Calculated properties

## K₂LiAgThO₄ [#8]
PBEsol results
average electron effective mass: 0.76 m_e

## Fr₂LuAgBr₆ [#225]
r²SCAN+D3(BJ)-ATM results
average electron effective mass: 0.28 m_e

## Tl2SiCl6 [Fm-3m]
PBEsol results
average electron effective mass: 0.49 m_e

## ordered Ga₀.₆₂₅Sc₀.₃₇₅N [#156]
r2SCAN results
average electron effective mass: 0.25 m_e

## SrPb3Se4 [Cmmm]
HLE17 results
remark: doubtful
average electron effective mass: 0.21 m_e

## ordered In₀.₅Al₂.₅N₂As [#146]
PBEsol results
average electron effective mass: 0.21 m_e

## BeAg₂GeO₄ [#82]
r²SCAN+D3(BJ)-ATM results
average electron effective mass: 0.33 m_e

## Ba₂Y₂O₅ [#46]
r²SCAN+D3(BJ)-ATM results
average electron effective mass: 0.56 m_e

## SrCaNBr [#166]
LDA results
average electron effective mass: 0.55 m_e

## ordered In₂Se₁.₅S₁.₅ [#8]
optPBE-vdW results
average electron effective mass: 0.13 m_e

## ordered Cs₀.₅Na₀.₅CdAs [#164]
r2SCAN results
average electron effective mass: 0.09 m_e

## Li₂ScTlS₂Se₂ [#1]
PBEsol results
average electron effective mass: 0.65 m_e

## ordered Ba₁.₅Sr₁.₅OS₂ [#8]
PBEsol results
remark: doubtful
average electron effective mass: 0.46 m_e

## Na₂AgCuTe₂ [#187]
PBEsol results
remark: doubtful: the gap is so narrow that the bands may be inverted
average electron effective mass: 0.05 m_e

## Ca₂LaRuO₆ [#2]
r2SCAN results
remark: not the ground state
average electron effective mass: 1.07 m_e

## ordered Cd₀.₄Hg₀.₆Te [#119]
HLE16 results
average electron effective mass: 0.04 m_e

## NaScBi₂O₆ [#146]
N12 results
average electron effective mass: 0.54 m_e

## Cs2RuO2Cl4 [I4/mmm]
r²SCAN+D3(BJ) results
remark: doubtful
average electron effective mass: 9.01 m_e

## Mg₂HgZn₃Te₆ [#156]
HSE06 results
average electron effective mass: 0.12 m_e

## NaAgC₂ [#123]
TPSS results
average electron effective mass: 0.38 m_e

## HgHfO₃ [#167]
rev-vdW-DF2 results
average electron effective mass: 0.38 m_e

## Zn2SiGeN4 [Pc]
PBEsol results
average electron effective mass: 0.26 m_e

## Mg₃GeS₄ [#121]
r2SCAN results
average electron effective mass: 0.54 m_e

## KNaSbH [#156]
HSE06 results
average electron effective mass: 0.25 m_e